{"compound": "Y2MgSe4", "space_group": "Fd-3m", "system": "at 600 K", "method": "r2SCAN+rVV10", "cubic anharmonic force as a percentage of the harmonic force at classical thermal displacements": 28, "percent 4-phonon contribution to τ⁻¹ of heat-carrying phonons": 20, "Wigner coherence term as a percentage of total κL": 9}
{"compound": "CaGaO(BO3)", "space_group": "Ccc2", "method": "DFT-r2SCAN", "high-frequency edge of the phonon DOS [cm⁻¹]": 1376, "maximum ωLO(Γ) [cm⁻¹]": 1370, "average phonon frequency [cm⁻¹]": 475, "TD derived from the average phonon frequency [K]": 912, "largest phonon DOS gap [cm⁻¹]": 254, "E_ZPE [meV atom⁻¹]": 88.4}
{"compound": "TiPt8", "space_group": "I4/mmm, No. 139", "method": "DFT-r2SCAN", "electron-phonon interaction constant λel-ph": 0.36, "relative contribution of the three lowest phonon branches to λ [%]": 22, "critical temperature for superconductivity [K]": 0.00, "Tc^aniso [K]": 0.13, "electronic specific heat coefficient γ including electron-phonon enhancement [mJ/(K² mol of formula units)]": 28, "DOS at EF summed over both spin channels [per eV per atom]": 0.96}
{"compound": "Mg4TiN4", "space_group": "P-1", "system": "at 600 K", "method": "DFT-r2SCAN", "phonon frequency below which 50% of the heat is carried [cm⁻¹]": 106, "phonon frequency below which 90% of the heat is carried [cm⁻¹]": 271}
{"compound": "Sr2ScF7", "space_group": "P21/c, No. 14", "method": "DFT-r2SCAN", "rms vibrational amplitude of strontium along a single axis at T = 298 K [Å]": 0.086, "rms vibrational amplitude of scandium along a single axis at T = 298 K [Å]": 0.076, "rms vibrational amplitude of fluorine along a single axis at T = 298 K [Å]": 0.109}
{"compound": "KNa2BN2", "space_group": "I4/mmm, No. 139", "method": "DFT-r2SCAN", "highest polar LO phonon frequency [cm⁻¹]": 1766}
{"compound": "BaPd2S4", "space_group": "P21/m, No. 11", "system": "at 300 K", "method": "DFT-r2SCAN", "intragranular κ_lat along the a axis (grain size 100 nm) [W m-1 K-1]": 1.9, "κL ∥ b (within one 100 nm grain) [W m-1 K-1]": 2.9, "lattice thermal conductivity along the c axis within a single 100 nm grain [W m-1 K-1]": 1.3}
{"compound": "K2ReH9", "space_group": "P-62m", "method": "DFT-r2SCAN", "refractive index for light polarized perpendicular to the c axis": 1.641, "n (E ∥ c)": 1.637}
{"compound": "BaNb2N4", "space_group": "Cc, No. 9", "method": "DFT-r2SCAN", "wavenumber of the most intense infrared band [cm⁻¹]": 653, "integrated IR intensity (strongest peak) [km/mol]": 3064, "total integrated IR intensity [km/mol]": 14474, "highest polar LO phonon frequency [cm⁻¹]": 927}
{"compound": "scheelite CaWO4", "system": "at 600 K", "method": "DFT-r2SCAN", "phonon frequency below which 50% of the heat is carried [cm⁻¹]": 60, "phonon frequency below which 90% of the heat is carried [cm⁻¹]": 331}
{"compound": "Ca2BiO4", "space_group": "Pbam", "method": "DFT-r2SCAN", "pressure coefficient dω/dp of the highest optical phonon [cm-1/GPa]": 4.7, "mode Grüneisen parameter γ of the highest optical phonon": 1.04, "smallest Gruneisen parameter of phonon modes at 50 cm-1 and above": 0.4, "modulus of volume elasticity [GPa]": 109}
{"compound": "ordered In0.75Al0.25Sb", "space_group": "I-42m, No. 121", "system": "holes in the valence band", "method": "r2SCAN with spin–orbit coupling", "remark": "The undoped crystal's own electrons and holes change the coefficient by 10 μV/K or more up to 10¹⁸ per cm³ at 600 K and up to 10¹⁹ at 900 K, and the second set's often at heavier doping and lower temperature too. Those values, of which some even have their sign reversed, hang on the gap, and on giving electrons and holes the same relaxation time. r2SCAN usually makes a gap too narrow. HSE06 gives these bands a gap of 0.64 eV", "thermoelectric power (TEP) at 900 K with doping of 1e+18 per cubic centimetre [uV/K]": -34, "thermoelectric power (TEP) at 900 K with doping of 1e+19 per cubic centimetre [uV/K]": 344, "thermoelectric power (TEP) at 900 K with doping of 1e+20 per cubic centimetre [uV/K]": 193, "thermoelectric power (TEP) at 900 K with doping of 1e+21 per cubic centimetre [uV/K]": 79}
{"compound": "Na3GeTe3", "space_group": "P21/c, No. 14", "method": "r2SCAN+rVV10", "lattice vibrational free energy at 50 K [meV atom⁻¹]": 19, "lattice vibrational free energy at 100 K [meV atom⁻¹]": 11, "lattice vibrational free energy at 200 K [meV atom⁻¹]": -18, "lattice vibrational free energy at 298 K [meV atom⁻¹]": -60, "lattice vibrational free energy at 600 K [meV atom⁻¹]": -231, "lattice vibrational free energy at 1000 K [meV atom⁻¹]": -517}
{"compound": "CuAlOSe", "space_group": "P4/nmm, No. 129", "method": "HSE06 with spin–orbit coupling", "ratio of a-axis electrical conductivity to relaxation time at 300 K without doping [×10¹⁸ per Ω m s]": 40, "ratio of a-axis electrical conductivity to relaxation time at 600 K without doping [×10¹⁸ per Ω m s]": 51, "ratio of a-axis electrical conductivity to relaxation time at 900 K without doping [×10¹⁸ per Ω m s]": 65, "σcc/τ at zero doping and T = 300 K [×10¹⁸ per Ω m s]": 13, "σcc/τ at zero doping and T = 600 K [×10¹⁸ per Ω m s]": 14, "σcc/τ at zero doping and T = 900 K [×10¹⁸ per Ω m s]": 14}
{"compound": "Na2BaSi2O6", "space_group": "P21", "system": "at 300 K", "method": "DFT-r2SCAN", "lattice thermal conductivity along the a axis [W m-1 K-1]": 0.96, "LTC along the b-axis [W m-1 K-1]": 2.2, "lattice thermal conductivity along [001] [W m-1 K-1]": 1.3}
{"compound": "chrysoberyl-type BeCr2O4", "method": "r2SCAN+U", "dNN(Be–O) [Å]": 1.57, "dNN(Cr–O) [Å]": 1.97}